DFT results

NaTlGeF6 (space group F-43m) / PBEsol / computed band-gap energy: 5.18 eV
ZrI4 (space group P-43m), +2% biaxial strain parallel to (001), zero out-of-plane strain / LDA / computed band-gap energy: 2.30 eV
Ti2ScKO6 (space group I-42m), under an applied pressure of 12 GPa / HSE03 / computed band-gap energy: 3.44 eV
GaInAg2S4 (space group I-4), -2.4% [001] uniaxial strain, lateral dimensions fixed / PBE / computed band-gap energy: 0.68 eV
TaVO4 (space group I4_1md) / HSE06 / computed band-gap energy: 2.76 eV
TaWHf2O8 (space group Cmmm), -3% biaxial strain parallel to (001), zero out-of-plane strain / PBE / computed band-gap energy: 0.00 eV
GaYN2 (space group P3m1), (0001) in-plane biaxial strain of -1.2% / LDA (VWN) / computed band-gap energy: 0.99 eV
Ni2GeSi (space group Pmc2_1), (010) in-plane biaxial strain of +3% / PBEsol / computed band-gap energy: 0.00 eV
TiHfO4 (space group Cmmm) / PW91 / computed band-gap energy: 2.18 eV; vs lab value: TiHfO4 (orthorhombic, Pbcn): optical gap 3.42 eV (film, annealed, indirect allowed transition, XPS Hf:Ti 0.38:0.62, optical absorption)
Pb2Cs2F3Br3 (space group Pmm2) / HSE06@PBE / computed band-gap energy: 3.66 eV
CuAgIn5Sn (space group P4mm), at 1.5 GPa / PBEsol / computed band-gap energy: 0.00 eV
NiBaS2 (space group P4/nmm), -1% uniaxial deformation along [001] / PBE / computed band-gap energy: 0.00 eV